DFT results

| Formula | Space group | Case | Theory | Remark | Result |
|---|---|---|---|---|---|
| ZnEt2 adsorbed on InP(100)-(2×2), ending in P dimers with one H each | - | coverage 0.72 per nm², intact | ωB97M-V//r2SCAN+rVV10 | not checked against measurements | adsorption energy E_ads (negative = exothermic) -0.87 eV |
| near-interface H interstitial in HfO2/Si(001) | - | 0.6 Å on the a-HfO2 side of interface 2, the lower (001) face of Si, +1 state bonded to 1 O, -1 state bonded to 1 Si | HSE06 | one site in one model | net spin magnetic moment in charge state -1 0.00 Bohr magnetons; nearest-neighbor distance of the H atom, to Si, charge state -1 1.494 Å; IAO partial charge on H (charge state -1) -0.09 e |
| amorphous indium-zinc oxide (2:1 In:Zn) | - | O atom (bonded to 3 In at 2.04 to 2.15 Å), defect-free quenched configuration #3 | LAK on r2SCAN geometries | such values missed their lab check; a learned potential made the glass | ¹⁷O QCC (C_Q) 2.47 MHz |
| elementary step SiH2Cl2* → SiHCl2* + H* on the F-precovered (10.2 per nm²) Si-terminated IrSi(011) surface, axes b < a < c | - | in-plane cell area 1.57 nm² | rev-vdW-DF2 | this method missed its lab check on clean surfaces' barriers; the layer has a lower arrangement that the search missed; the surface itself rearranges; counts from the reactant's rearranged layer; the search may have missed a lower arrangement of the layer; may include a further rebuilding of the surface; it binds differently on the clean surface | change in transition-state energy from the clean surface, with both energies relative to the gas 0.75 eV |
| an N vacancy near the interface of Si3N4 on the polar faces of GaN | - | 2.2 Å into the amorphous Si3N4 from interface 2, the N face, (000-1), of GaN against Si3N4, at a site bonded to 3 Si | r2SCAN | one site in one model; one charge is only metastable; the glass itself may hold the carrier; the same calculation in HSE06 missed its lab check | Fermi level position above the GaN VBM where the stable charge state changes between 0 and -1 3.35 eV |
| reaction of H3O⁺(aq) with the AlN model cluster AlCl2(H2O)-NH2 that hydrolyzes the Al–N bond | - | 3 more waters included explicitly, 1 mol dm⁻³ etchant, proceeds by hydrolysis | ωB97M-V/SMD//B3LYP-D4 | this method missed its lab check; the change with temperature is unreliable; the metal has fewer neighbors than in many solids, so may react far more easily than its film; the metal may hold too few waters; ωB97M-V's barriers on metals are below measured ones | ΔG‡(80 °C, largest rise from reactants or any earlier minimum) 59.3 kJ/mol; decadic logarithm of the Eyring–Polanyi rate per bond in s⁻¹ at 80 °C with etchant at 1 mol dm⁻³ 4.1; ΔG‡(160 °C, largest rise from reactants or any earlier minimum) 62.5 kJ/mol; decadic logarithm of the Eyring–Polanyi rate per bond in s⁻¹ at 160 °C with etchant at 1 mol dm⁻³ 5.4 |
| orthorhombic Al6Re | Cmcm | rearranged defect that replaces one Al with Cl | r2SCAN | - | relaxation volume in a 224-site supercell 3.0 Å^3; nearest defect atom–Al distance 2.47 Å |
| reaction Cu(hfac)2* + H* → Cu(hfac)* + Hhfac* on Al/Cu-terminated θ-CuAl2(101) | - | Hhfac: hexafluoroacetylacetone (enol), hfac: hexafluoroacetylacetonate | RPBE//rev-vdW-DF2 | this method puts whole depositions too far uphill; a bond is so stretched that an adsorbate may be little more than its pieces | ΔE_rxn (species adsorbed separately) -0.37 eV |
| TiN | Fm-3m | dissolved Ca, rich limits set by the pure elements or spontaneous vacancies, ignoring other compounds | optB86b-vdW on r2SCAN geometries | the same calculation in r2SCAN missed its lab check | Ti-rich equilibrium activation enthalpy of diffusion via V_Ti, with its most stable site as the zero of energy 6.23 eV; activation energy for Ti-vacancy-mediated diffusion at equilibrium under N-rich conditions, referenced to the most stable site 3.71 eV |
| m-ZrO2 (001) slab in vacuum (P21/c, 6 cation layers) | - | 2×1 cell with bare faces: 2 Y substituted for Zr, 1 V_O, 54 Å² cell, dopant layer = 2nd cation layer from the surface | r2SCAN on r2SCAN+rVV10 geometries | the same calculation in r2SCAN+rVV10 missed its lab check; includes a lasting rearrangement of the host; the doped film is only metastable with the dopants in the middle | yttrium segregation energy with respect to the slab center (negative values favor segregation) -0.565 eV per Y |
| ZnO(10-10) (wurtzite), hydroxylated, with 3.0 terminal OH/nm², 3.0 bridging OH/nm² and 3.0 H2O/nm² | - | N atom (in C6H18N3Zr; bonded to 2 C and Zr; one of 3 alike) of the adsorbed product of the step O-H* + Zr(NMe2)4 → O-Zr(NMe2)3* + HNMe2, surface concentration Γ = 0.75 nm⁻² | HSE06 ΔSCF on r2SCAN+rVV10 geometries | its lab check passed, but had no case like this; the product may have lower forms | N 1s core-level binding energy (CLBE, from the surface's pre-adsorption vacuum level, aligned to one measured peak) 402.17 eV |
| beta-Ga2O3 | C2/m | In on Ga's site next to Mg on Ga's site, charge +1, spin 1, on the Ga site with 6 O at a mean 2.00 Å and the Ga site with 6 O at a mean 2.00 Å, about C1 symmetry, nucleus: O with 2 Ga at 1.91 to 2.10 Å and 1 Mg at 2.12 Å, 3.17 Å from the atom with the most spin | PBEsol on HSE06 geometries | - | isotropic ¹⁷O hyperfine constant A_iso -11.6 MHz; anisotropic ¹⁷O hyperfine coupling constant b (A∥ = a + 2b) -40.8 MHz; nuclear quadrupole coupling constant of ¹⁷O -7.04 MHz; atomic spin population (Voronoi partitioning) 0.560 electrons |
| low quartz (SiO2) | - | Hf_Si–S_O, charge +3, spin 1/2, about C1 symmetry, nucleus: S with 1 O at 1.58 Å and 1 Si at 2.34 Å, part of the defect and with the most spin | DD-PBE0 on HSE06 geometries | the isotropic part lacks core polarization | A_iso(³³S) 49.0 MHz; anisotropic ³³S hyperfine parameter b (A∥ = a + 2b) 83.6 MHz |
| W replacing Ga, plus added F, near the interface of an amorphous HfO2 layer on amorphous InGaZnO4 | - | distance from interface 1 into the amorphous InGaZnO4: 2.8 Å | HSE06 | one site in one model; its depth differs with its charge; not checked against measurements | detachment energy of fluorine as a free atom, with the charge state staying at +2 4.23 eV |
| transition state in the aqueous oxidation of the Si-H bond of Si(OSiH3)2(SiH3)-H (a cluster model of silicon's native oxide) by H2O2 with HCl | - | 3 further explicit waters, etchant at 1 mol/L, its parts already together, one-step oxidation; at this point: Si-O forms, H-O forms, Si-H breaks, O-O breaks and 2 H transfers | B3LYP-D4/C-PCM | - | length of the Si–H bond to the leaving group 1.555 Å; imaginary-mode frequency νi (magnitude) 571 cm⁻¹; forming Si–O bond distance 1.822 Å; angle between the incoming and leaving groups at the reaction center 62 ° |
| hexagonal AlN | P63mc | Ca replacing Al at an edge-type threading dislocation with an a-type Burgers vector, Burgers vector 1/3⟨11-20⟩, line along [0001], glide plane (1-100), core structure: 4 ring, one defect per 10.0 Å of line | r2SCAN | this method missed its lab check in Si; the clean core has a lower form, which was corrected for | dislocation binding energy for a Fermi level 0.56 eV above the valence band maximum, positive if attractive 3.80 eV; dislocation binding energy for a Fermi level 3.09 eV above the valence band maximum, positive if attractive 3.66 eV |
| LiF (100) | - | reaction Li* + F* + H2O(g) → Li vacancy + Li(OH)(g) + HF(g) at a top Li atom (originally bonded to 5 F), surface area of 1.18 nm² per cell | HSE06-D3(BJ)//r2SCAN+rVV10 | r2SCAN+rVV10 missed its lab check on which materials etch | overall ΔE per removed atom 4.98 eV |
| In-Ga-Zn oxide (amorphous, 1:3:2 metal atomic ratio) | - | 8 non-hydroxyl O atoms (those within 4 Å of the defect) at interstitial H (charge +1; as a hydroxyl; nearest metals Ga at 2.4 Å, In at 2.6 Å, Ga at 2.7 Å, Zn at 2.9 Å and Ga at 3.2 Å) | r2SCAN | not checked against measurements; a learned potential made the glass; without the cell's charged background, about 0.2 eV higher per unit of positive charge | site-averaged initial-state O 1s CLBE shift relative to the same sites without the defect 0.10 eV |
| HfZrO4 | Pc | Ti_Hf–H_i, polar orthorhombic phase, Hf and Zr in alternate (001) planes, charge 0, C1 symmetry, local vibrational mode: the highest of 3, mainly a stretch of O-H | RPBE at r2SCAN's lattice | - | mode frequency (harmonic) 3529 cm⁻¹ |
| amorphous Al2O3 with 7.2 F atoms/nm² | - | Cl atom (in Cl2HSi; bonded to Si; one of 2 alike) of reacted SiHCl3 (split into Cl2HSi (on O) and Cl (on Al)), surface concentration Γ = 0.90 nm⁻² | r2SCAN ΔSCF on r2SCAN+rVV10 geometries | not checked against measurements; one small patch, and a learned potential made the glass; the surface is metastable, as it has a lower form; other products may be lower | chemical shift ΔEb of the chlorine 2p3/2 binding energy relative to chlorine bonded to silicon in SiHCl3 vapour -0.47 eV; initial-state contribution to the Cl 2p3/2 core-level shift relative to Cl bonded to Si in gas-phase SiHCl3 0.40 eV; final-state term of ΔBE(Cl 2p3/2) vs. gas-phase SiHCl3 (reference Cl bonded to Si) -0.87 eV |
| bare Ru(0001) slab | - | I atom (bonded to Ti, and to Ru of the surface; one of 2 alike) of intact adsorbed TiI4, surface concentration Γ = 0.99 nm⁻² | PBEsol ΔSCF on r2SCAN+rVV10 geometries | its lab check passed, but had no case like this; partly dissociated, with a bond stretched by over 18%; at best metastable, as a reacted form is lower | BE(I 3d5/2) relative to the Fermi edge with single-line experimental calibration 619.66 eV |
| cubic MgZn7Se8 | F-43m | B_Se center, site 16e of an ordered alloy, 4 Zn neighbours, ⟨d⟩ = 2.47 Å | r2SCAN with HSE06 band edges | - | zero-phonon transition energy for electron capture by the q = 0 defect 1.36 eV; E_rel (e⁻ capture at q = 0) 1.12 eV; ⟨ħω⟩ (e⁻ capture, initial q = 0) 14 meV; S (Huang–Rhys, lower bound) for e⁻ capture at q = 0 79.0; classical electron capture barrier for charge state 0 0.01 eV |
| rutile GeO2 (P42/mnm) doped with F on 2.08% of the O sites (1.5×10²¹ cm⁻³) | - | periodic dopants in the neutral charge state, lattice vectors of the r2SCAN-relaxed undoped host, spin-orbit effects omitted | HSE06 on r2SCAN geometries | not checked against measurements | doping-induced valence band edge shift (aligned at the host cores) -0.063 eV; spectral weight PKm(k) of the valence band edge state 98 %; F contribution to the valence band maximum 0.2 %; EC(doped) − EC(undoped) with the host cores aligned -0.260 eV; remaining spectral weight at the bottom of the conduction band 99 %; proportion of the CBM wavefunction residing on F 0.5 % |
| 4H-SiC | - | Ca_C center, 4H, Ca on the C(h) site, relaxed off-center, q = +3, 1 unpaired electron | PBEsol | rough, as its electronic state depends on the k-points | smallest eigenvalue of the on-site force-constant matrix of Ca 4.6 eV/Å²; on-site IFC of Ca (intermediate axis) 13.1 eV/Å²; on-site force constant of Ca along the stiffest direction 20.9 eV/Å² |
| bare cubic zinc-blende ZnS(110) | - | etch step SF6(g) → F and SF5, at the surface (SF6 breaking its S-F bond), surface area of 1.22 nm² per cell | rev-vdW-DF2//r2SCAN+rVV10 | not checked against measurements | reactant adsorption energy before reaction (negative means binding) -0.22 eV; lowest reaction energy found among the sites, separated reactants to product 0.65 eV |
| aqueous cleavage of the Si-O bond of Si(OH)F2-OH by two HF | - | 3 additional explicit water molecules, 1 M preassociated etchant, associative pathway | LC-ωPBE-D3(BJ)/SMD//B3LYP-D4 | this method missed its lab check; the change with temperature is unreliable | log10(k_Eyring/s⁻¹) per bond at 80 °C with 1 mol/L pre-associated etchant 4.7 |
| gas-phase addition pathway from MoOCl4 + H2S to Mo(OH)(SH)Cl4 | - | - | ωB97X-D3(BJ) | - | q(Mo) (Hirshfeld, reactant 1) 0.82 e; bond distance d(H–S) (reactant 2, reacting bond) 1.34 Å; BO_Mayer(H–S) of the reacting bond in reactant 2 0.99 |
| amorphous Ga-Zn oxide (Ga:Zn = 2:1) | - | O atom (neighbours Ga at 1.80 Å (which has 4 O), Zn at 1.91 Å (4 O), Ga at 1.99 Å (5 O)), defect-free, quenched sample 3, 1 eV broadening, energy scale calibrated to ZnO's measured peak | r2SCAN with half a core hole | such values missed their lab check; a learned potential made the glass | O K-edge XANES onset energy at σ = 0.25 Mb 532.11 eV; centre of gravity of the oxygen K-edge X-ray absorption spectrum over 528–548 eV 539.31 eV; 1st peak energy in O K-XANES (of 3 peaks) 536.9 eV; position of the 2nd of 3 oxygen K-edge absorption peaks 539.4 eV; oxygen K-edge NEXAFS peak position (3rd peak out of 3) 543.4 eV |
| the gas-phase abstraction WH2Cp2 + CF3 → WHCp2 + CHF3 | - | - | r2SCAN-D4//ωB97X-D3(BJ) | the same calculation in ωB97M-V missed its lab check on activation energies; strong spin-orbit coupling is left out | enthalpy barrier at 298 K with respect to the free reactants on the doublet potential energy surface -16.1 kJ/mol |
| Cu | Fm-3m | Ag-B pair (Ag on Cu's site and interstitial B), 108-site supercell, 2.14 Å apart, sharing 4 host neighbours, B beside 5 Cu | r2SCAN | not checked against measurements; the lone B has another site of nearly the same energy | E_bind (> 0 attractive, < 0 repulsive) -0.326 eV |
| bare CoSi2(111), ending in a Si-Co-Si trilayer | - | ordered monolayer of the thiol C12H26S (R-SH → RS* + ½ H2, R = dodecyl), 3.28 molecules per nm², 2 per cell | rev-vdW-DF2 | - | number of gauche defects in the chains 0 per cell; mean count of surface attachment bonds 2 per molecule; mean S_ads–Si_surf bond length 2.23 Å; mean S_ads–Co_surf bond length 2.32 Å |
| amorphous Si3N4 with surface NH2 (4.3 nm⁻²) and NH (4.3 nm⁻²) | - | band of the scissor of NH2 bonded to Si (2 modes per cell) at the reacting site after the step N-H* + Hf(NMe2)4 → N-Hf(NMe2)3* + HNMe2, in-plane cell area of 1.2 nm² | r2SCAN+rVV10 | not checked against measurements; one small patch, and a learned potential made the glass; the product may have lower forms | surface-normal component of the infrared intensity per cell 17 km/mol |